Simulation summary

Compound, Space group, Case, Method, Remark, Result
cubic Y₂O₃, -, "complex formed by Hf on the Y site and an interstitial H atom, charge 0, C1 symmetry, atom: the defect's H, with 4 Y and 6 O as neighbours", DFT (r2SCAN), -, single-atom spring constant k_max along the stiffest direction with all other atoms clamped 4.97 eV/Å²; intermediate principal value of the onsite force-constant tensor Φ_ii (all other atoms clamped) 4.45 eV/Å²; minimum principal value of the onsite force-constant tensor Φ_ii (all other atoms clamped) 3.12 eV/Å²; H − D isotopic difference in harmonic zero-point vibrational energy (ZPVE) 57 meV
a-In-Ga-O (cation ratio In:Ga = 2:1), -, "H atom (neighbours Ga at 1.65 Å (which has 4 O), In at 2.20 Å (5 O); nearest O at 2.55 and 2.75 Å) at an O vacancy holding one H (charge -1; as H on metal; the missing O was bonded to 1 In and 2 Ga; nearest metals Ga at 1.8 Å, Ga at 2.0 Å, In at 2.4 Å, Ga at 2.8 Å and In at 3.1 Å)", HSE06 on r2SCAN geometries, "such values missed their lab check, which had only other elements; a learned potential made the glass; it may ionize in a larger cell; metals trap two of the electrons, and in HSE06 such forms are almost never as stable as charge +1", ²H C_Q 0.068 MHz; quadrupolar asymmetry parameter η_Q 0.12
clean W(110), -, "C atom (bonded to 2 H, C and Al, and to W of the surface; C-C 1.52 Å, C-Al 2.16 Å, C-surface W 2.44 Å) of intact adsorbed AlEt3, adsorbed at a surface density of 0.88 × 10¹⁴ per cm²", r2SCAN ΔSCF on r2SCAN+rVV10 geometries, "its lab check passed, but had no case like this; at best metastable, as a reacted form is lower", "C 1s core-level binding energy (CLBE, Fermi-level reference, aligned to one measured peak) 284.18 eV"
tetragonal O4 Si1 Zr1, "I4₁/amd, tetragonal", "complex formed by a missing O atom and an interstitial H atom, defect charge of -1", DFT (r2SCAN), such values missed their lab check, "O 1s binding energy shift relative to defect-free bulk in the initial-state approximation (single atom 3.0 Å from the defect centre) -0.21 eV; O 1s binding energy shift relative to defect-free bulk in the initial-state approximation (single atom 3.1 Å from the defect centre) -0.32 eV; oxygen 1s initial-state core-level shift (CLS) in binding energy with respect to the pristine crystal, for the one atom with the lower value among 2 inequivalent types 3.3 Å from the center of the defect -0.52 eV; average initial-state O 1s core-level shift (CLS, binding-energy scale) from pristine bulk for 2 atoms in the shell 3.3 Å from the defect center, higher in value of the shell's 2 environments -0.35 eV; O 1s binding energy shift relative to defect-free bulk in the initial-state approximation (single atom 3.9 Å from the defect centre) -0.59 eV; O 1s binding energy shift relative to defect-free bulk in the initial-state approximation (single atom 4.1 Å from the defect centre) -0.67 eV"
a-In-Zn-O (cation ratio In:Zn = 1:2), -, "O atom (neighbours Zn at 1.93 Å (which has 4 O), Zn at 2.02 Å (4 O), In at 2.18 Å (6 O), In at 2.29 Å (4 O); 3.2 Å from the defect) at an O vacancy holding one H (charge -1; as H on metal; the missing O was bonded to 2 In and 2 Zn; nearest metals Zn at 1.9 Å, In at 2.1 Å, In at 2.3 Å, Zn at 2.7 Å and Zn at 3.2 Å)", DFT (r2SCAN), "such values missed their lab check; a learned potential made the glass; it may ionize in a larger cell; metals trap two of the electrons, and in HSE06 such forms are almost never as stable as charge +1", ¹⁷O NMR quadrupolar coupling parameter C_Q 2.80 MHz; quadrupolar asymmetry parameter η_Q 0.23
c-BN, -, "C on the N site, net spin moment: 0 μB for charge +1, 1 μB for charge 0", DFT (r2SCAN), one charge would lose its carrier to a band; this method missed its lab check, (1+/0) charge transition level above the VBM -0.10 eV; (1+/0) charge transition level below the CBM 5.09 eV
"amorphous mixed oxide of indium, gallium and zinc in the atomic proportions 3:1:2", -, "O atom (bonded to 1 In, 1 Ga and 1 Zn; 3.88 Å from the defect) at interstitial H (charge -1; as a hydroxyl; nearest metals Ga at 2.3 Å, In at 2.6 Å, In at 2.8 Å, In at 2.8 Å and Ga at 3.0 Å)", LAK on r2SCAN geometries, "such values missed their lab check; a learned potential made the glass; it may ionize in a larger cell; metals trap two of the electrons, and in HSE06 such forms are almost never as stable as charge +1", ¹⁷O NMR quadrupolar coupling parameter C_Q 4.37 MHz
"amorphous SiOCN (hydrogen content 11 at.%, cell composition Si₄₀O₄₀N₁₈C₁₀H₁₄)", -, "reaction Si-N + HBr → Si-Br + H-N of one molecule with one Si-N bond, a 1.74 Å bond chosen as representative, with 3 O and 1 N on the attacked Si and 1 H and 2 Si on the leaving N, whose other bonds make 107° and 139° with it", r2SCAN+rVV10, the glass is a bond-switching model; the attacked bond doesn't fully break, zero-point vibrational energy (ZPVE) correction to the saddle-point energy relative to the free molecule and the gas-free glass 0.01 eV; ZPE(products) − ZPE(free reactant molecule) − ZPE(empty glass) 0.18 eV
hydroxylated (-111)-oriented monoclinic HfO₂ surface with 2.3 × 10¹⁴ terminal and 2.3 × 10¹⁴ bridging OH per cm², -, "band of the skeletal bend at N bonded to two C, Hf and Si (mixed with the skeletal bend at Si bonded to two C, N and O; Hf-O stretch of O bonded to Hf and Si; one mode per cell) at the reacting site after the step O-H* + SiMe2(NMe2)2 → O-SiMe2(NMe2)* + HNMe2, lateral cell size 1.3 nm²", DFT-PBEsol, "not checked against measurements; the product may have lower forms; rough, from few k-points", "I_IR per cell (in-plane, x + y) 3.4 km/mol"
Re single atom on defective free-standing 1H-MoSe₂ monolayer with a four-atom vacancy (1 Mo + 3 neighbouring Se) cut from the upper side, -, -, r2SCAN+rVV10, "not checked against measurements; the atom falls into the opening, which then holds it; a hop in from further out wasn't calculated; leaving the opening costs more", "activation energy for passing through the sheet from above, starting from the landing site 0.00 eV; penetration barrier from below, relative to the landing site 0.00 eV"
hexagonal B2 Ti1, "P6/mmm, hexagonal", Irᵢ migration, RPBE on r2SCAN geometries, not checked against measurements; may not be converged with the cell's size, "formation energy of the highest transition state for Ir migration, referenced to bulk Ir 11.34 eV"
wurtzite GaN, P63mc, "Al on Ga's site next to a vacancy of Ga, net spin 2 μB at charge -1 and 1 μB at charge -2", HISS, "such barriers missed their lab check, and real ones can be far lower", "nonradiative electron capture barrier in the Marcus approximation, charge state -1 before capture 0.44 eV; nonradiative hole capture barrier in the Marcus approximation, charge state -2 before capture 0.81 eV"